Computed values

CH2C adsorbed on Ru(10-15) by r2SCAN+rVV10//rev-vdW-DF2 (remark: the same calculation in rev-vdW-DF2 missed its lab check) → formation energy with CH4(g) and H2(g) as reference states 1.25 eV
F at an interstitial site in amorphous InGaZnO4 formed by cooling at 3 K/ps, fluoride site at q = -1, bond lengths F–Zn 2.01 and 2.44 Å, F–In 2.10 Å, E_F at the CBM, referenced to ½F2 by DD-PBE0 (remark: a learned potential made the glass; not checked against measurements; one site in one model) → formation energy of the defect in the -1 charge state -3.59 eV
Rh(C2H4)2Cp adsorbed on Rh(111) precovered with 5.7 NH per nm², surface cell area 1.57 nm² by r2SCAN+rVV10//rev-vdW-DF2 (remark: the same calculation in rev-vdW-DF2 missed its lab check on clean surfaces; the slab's lower magnetic state isn't used) → formation energy (against Rh(C2H4)2Cp(g)) -1.06 eV
B adatom on Mo(111) by rev-vdW-DF2 (remark: this method missed its lab check) → formation energy with BH3(g) and H2(g) as reference states -1.20 eV
Ir(CH2CCH2)(CO)3/Ir(111) adsorption system by r2SCAN+rVV10//rev-vdW-DF2 (remark: the same calculation in rev-vdW-DF2 missed its lab check; some starts fell apart, so it may be short-lived) → ΔE_f [Ir(s), CH4(g), H2O(g), H2(g) reference] 6.63 eV